Simulation summary

Formula & Space group & Case & Functional & Remark & Result \\
\hline
Mo2N & I41/amd & Mn on Mo's site & RPBE on r2SCAN geometries & not checked against measurements; the host's order may not be its lowest; the perfect host can distort, which makes this less sure; the ideal crystal is unstable in this method; may not be converged with the cell's size & heat of solution of manganese (references: bulk Mn and bulk Mo) -0.30 eV \\
WSi2 & I4/mmm & Li on W's site & RPBE on r2SCAN geometries & not checked against measurements; may not be converged with the cell's size & heat of solution of lithium (references: bulk Li and bulk W) 2.00 eV \\
amorphous SiCN:H dielectric whose H atomic fraction is 39% (represented by Si$_{36}$N$_{22}$C$_{28}$H$_{54}$) & - & one H2 molecule, most stable site in a single supercell, center 2.59 Å from the nearest unperturbed host atom, shortest guest–host distance d(H–H) = 2.61 Å & rev-vdW-DF2 on r2SCAN+rVV10 geometries & not checked against measurements; the glass is a bond-switching model & solution energy (relative to the free gas, negative if bound) -0.15 eV \\
densified amorphous SiO2 & - & one CO molecule, at one cell's lowest site, centred 2.56 Å from the nearest atom of the undisturbed glass, closest contact C to O 2.69 Å & r2SCAN+rVV10 & not checked against measurements; the glass is a bond-switching model & solution energy (relative to the free gas, negative if bound) -0.10 eV; zero-point energy correction to the solution energy 0.05 eV \\
titanium trialuminide & I4/mmm, No. 139 & In incorporated on the Ti sublattice & r²SCAN & not checked against measurements & heat of solution of indium (references: bulk In and bulk Ti) 3.21 eV \\
Cu interstitial in a-La$_2$Si$_2$O$_7$ & - & +2 charge state, Fermi level at the middle of the gap, averaged over supercells using the most stable site in each & r2SCAN+rVV10 on r2SCAN geometries & not checked against measurements; a learned potential made the glass & solution energy referenced to bulk Cu 1.27 eV; insertion energy relative to an isolated Cu atom -2.86 eV \\
HfN & Fm-3m & interstitial O, most stable site, O next to 4 Hf and 4 N, O taken from O2 gas & RPBE on rescaled r2SCAN geometries & not checked against measurements & solution energy E$_{sol}$ excluding zero-point energy -0.21 eV; solution energy E$_{sol}$ with r²SCAN ZPE -0.13 eV \\
Re interstitial in a-Ti$_{42}$C$_{17}$N$_{41}$ & - & atom relaxed after insertion at the largest voids, unweighted mean over sites & PBEsol on r2SCAN geometries & not checked against measurements; a learned potential made the glass & solution energy referenced to bulk Re 0.79 eV \\